Computed values

α-cristobalite SiO2(101) with 4.9 single silanols per nm², band of the Si-O stretch of OH bonded to Si (mixed with the bend of OH bonded to Si; the lower in wavenumber of 2 such; one mode per cell) at the reacting site after the step O-HfCl2(OH)* + H2O → O-HfCl(OH)2* + HCl (earlier: HfCl4 binds at O-H and loses Cl as HCl, then H2O replaces the grafted group's Cl with OH, releasing HCl), 1.6 nm² cell
functional: r2SCAN+rVV10
remark: not checked against measurements; the product may have lower forms
infrared intensity (per cell, field normal to the surface): 54 km/mol